an extra Al atom in amorphous La2Hf2O7, charge +1, Fermi level at mid-gap, mean over cells' lowest sites by r2SCAN+rVV10 on r2SCAN geometries (remark: not checked against measurements; a learned potential made the glass; charge or spin leaves the guest in some cells) => solution energy (against bulk Al) -0.69 eV, solution energy (against a free Al atom) -4.43 eV
the second transition state in the aqueous cleavage of the Si-O bond of Si-OH at a corner of the cage Si4O6, whose other corners bear H (a cluster model of SiO2) by acid hydrolysis with H3O⁺, 3 further explicit waters, etchant at 1 mol/L, associative path; at this point: H transfer by ωB97M-V/SMD//B3LYP-D4 => Si-O Wiberg bond order (bond to the leaving group) 0.62, intrinsic atomic orbital charge on the central Si 1.89 e, intrinsic atomic orbital charge on the leaving O -0.73 e